The (11-20) surface of LuO3Sc (P3m1, no. 156) (3.4 Å thick film) was studied in MACE-MPA-0 (machine-learned potential), where its surface energy γ equals 1.21 J m⁻².